[r²SCAN] monoclinic DyTmO2(OH)2 (space group Pm, no. 6): mean atomic volume = 10.7 A^3/atom
[r²SCAN+rVV10] orthorhombic CsUTiTe5 (space group Pmma, no. 51) (remark: metallic, and in good metals electrons carry most of the heat): Pugh's ratio B/G = 1.62, longitudinal speed of sound = 2.69 km s⁻¹, shear sound velocity = 1.57 km s⁻¹, mean sound velocity v_m = 1.74 km s⁻¹, characteristic Debye temperature Θ = 160 K, minimum lattice contribution to the thermal conductivity = 0.31 W/m·K
[r²SCAN] monoclinic MnPd2Au6 (space group C2/m, no. 12): EFG V_zz (Mn) = -0.72 ×10²¹ V/m², Mn-site field-gradient asymmetry parameter = 0.92, Mn NQCC (absolute value) = 5.71 MHz, highest pure quadrupole resonance frequency of manganese = 1.53 MHz, EFG V_zz (Pd) = -2.75 ×10²¹ V/m², Pd-site field-gradient asymmetry parameter = 0.09
[r²SCAN+U] monoclinic CrPO4·H2O (space group C2/c, no. 15): energy separation between the spin-up and spin-down valence band maxima = 0.95 eV, fully spin-polarised energy range at the bottom of the conduction band = 1.04 eV
[r²SCAN] NiRu2Pt2 (space group I4/mmm): reflectance at a wavelength of 450 nm = 73 %, reflectance at a wavelength of 550 nm = 75 %, reflectance at a wavelength of 633 nm = 76 %, reflectance at a wavelength of 650 nm = 75 %
[HSE06] orthorhombic BaLaFeO4 (space group Pnma, no. 62): largest unsigned sphere-projected magnetic moment among iron sites = 3.79 μB, largest unsigned sphere-projected magnetic moment among oxygen sites = 0.20 μB
[r²SCAN] orthorhombic Sr2InGaS5 (space group Cmc2_1, no. 36): G = 21.5 GPa, elastic modulus = 56.5 GPa, ν = 0.31, density = 4.10 g/cm^3, bulk modulus of elasticity = 48.6 GPa, elastic anisotropy index Aᵁ = 3.6
[r²SCAN] ScCoAl (space group Amm2): mean atomic volume = 15.6 A^3/atom